First-principles data

Calculations on VW3S7Te (P3m1) with rVV10 yield a net spin moment of 0.07 μ_B/atom.